Simulation summary

r2SCAN predicts that Mg2Pt2In in P4/mbm has an atomic volume of 17.5 Å³ per atom.
r2SCAN gives ZrInBa2O6 in No. 225 a R at λ = 450 nm of 8 %, a R at λ = 550 nm of 4 %, a R at λ = 633 nm of 4 % and a R at λ = 650 nm of 3 %.
r2SCAN gives Bi3Hf4 in No. 220 a D(EF) with spin-orbit interaction of 0.73 per eV per atom.
HSE06 predicts that InTl5Cl6 in No. 12 has a calculated minimum vertical gap between the valence and conduction bands of 2.67 eV, a calculated Eg^SOC of 2.49 eV and a calculated minimum direct band gap with spin-orbit coupling of 2.49 eV.
r2SCAN+U+rVV10 gives Mn3CuCl8 in No. 12 an effective electron mass in the a direction of 1.8 m₀ and an electron effective mass along the b axis of 2.5 m₀.
r2SCAN gives SrMgZn2Ge2 in P-3m1 an EFG tensor eigenvalue Vzz for Ge of 0.06 ×10²¹ V/m², a ηQ(Ge) of 0.00, a magnitude of the Ge quadrupole coupling constant of 0.303 MHz and a highest nuclear quadrupole resonance frequency of germanium of 0.051 MHz.
r2SCAN+rVV10 gives VTaTe3 in No. 12 a formation energy of -0.42 eV atom⁻¹.
r2SCAN gives sodalite-type Li4Be3P3O12Cl a P 3p electron count per atom (filled states) of 1.1, a mean energy of the filled phosphorus 3p states measured from the valence band edge of -4.92 eV, an O 2p electron count per atom (filled states) of 5.1, a mean energy of the filled oxygen 2p states measured from the valence band edge of -2.51 eV, a Cl 3p electron count per atom (filled states) of 5.7 and a mean energy of the filled chlorine 3p states measured from the valence band edge of -0.37 eV.
HSE06 predicts that RbSbP2O8 in No. 147 has a calculated band gap of 5.24 eV.
r2SCAN predicts that Rh2EuGe2 in No. 139 has an EFG tensor eigenvalue Vzz for Ge of 5.39 ×10²¹ V/m², a ηQ(Ge) of 0.00, a magnitude of the Ge quadrupole coupling constant of 25.5 MHz and a highest nuclear quadrupole resonance frequency of germanium of 4.26 MHz.
r2SCAN gives CoMn3 in No. 63 an unscreened plasma energy of the conduction electrons of 2.98 eV, a lowest principal unscreened plasma frequency of 2.40 eV, a position of the lowest plasmon resonance of 14.95 eV, a solar energy absorption of an opaque layer of 44 %, a luminous transmittance of a 10 nm thick film of 17 % and a width of the energy range where the principal components of Re ε differ in sign of 0.00 eV.
r2SCAN gives Zn2IrMg4 in No. 166 a distance between the nearest magnesium and zinc atoms of 2.60 Å and a distance between the nearest magnesium and iridium atoms of 2.73 Å.
r2SCAN+U+rVV10 predicts that Cr3SeBr7 in P3m1 has an EFG tensor eigenvalue Vzz for Cr of -0.83 ×10²¹ V/m², a ηQ(Cr) of 0.03, a magnitude of the Cr quadrupole coupling constant of 3.01 MHz, a highest nuclear quadrupole resonance frequency of chromium of 1.51 MHz, an EFG tensor eigenvalue Vzz for Se of -6.17 ×10²¹ V/m² and a ηQ(Se) of 0.00.
r2SCAN+rVV10 predicts that Sr6P3O2 in No. 139 has an EFG tensor eigenvalue Vzz for O of 0.56 ×10²¹ V/m², a ηQ(O) of 0.00, a magnitude of the O quadrupole coupling constant of 0.348 MHz and a highest nuclear quadrupole resonance frequency of oxygen of 0.104 MHz.
r2SCAN predicts that GaZnY in No. 194 has a distance between the nearest zinc and gallium atoms of 2.51 Å and a distance between the nearest yttrium and gallium atoms of 3.11 Å.
r2SCAN predicts that PbGe2O6 in P-31m has a me* in the ab plane of 0.17 m₀ and an electron effective mass along [001] of 0.13 m₀.